{"formula": "Rb2BaO2", "sg": "P21/c", "xc": "r2SCAN+rVV10", "volume [Å³/atom]": 25.1}
{"formula": "intermetallic TaNb2W", "sg": "#216", "xc": "r²SCAN", "volume [Å³/atom]": 17.4}
{"formula": "CuCa2GeSi2", "sg": "#69", "xc": "r²SCAN", "volume [Å³/atom]": 20.6}
{"formula": "FeSb2Se4", "sg": "C2/m", "xc": "r2SCAN+rVV10", "volume [Å³/atom]": 25.4}
{"formula": "vanadium cobalt silicide V4Co2Si5", "sg": "#72", "xc": "r²SCAN", "volume [Å³/atom]": 12.1}
{"formula": "cesium rubidium copper arsenide Cs3RbCu2As2", "sg": "#6", "xc": "r2SCAN+rVV10", "volume [Å³/atom]": 32.9}
{"formula": "Cs2PbI4", "sg": "C2/m", "xc": "r2SCAN+rVV10", "volume [Å³/atom]": 46.9}
{"formula": "CaRhPd", "sg": "Imma", "xc": "r²SCAN", "volume [Å³/atom]": 18.1}
{"formula": "intermetallic Mg6Pd5Zn", "sg": "#71", "xc": "r²SCAN", "volume [Å³/atom]": 15.9}
{"formula": "NH4AgMoSe4", "sg": "P1", "xc": "r2SCAN+rVV10", "volume [Å³/atom]": 18.0}
{"formula": "Pb3Cu3P4O16", "sg": "#15", "xc": "r2SCAN+U", "volume [Å³/atom]": 13.6}
{"formula": "intermetallic LaNiRhIn", "sg": "#51", "xc": "r²SCAN", "volume [Å³/atom]": 20.3}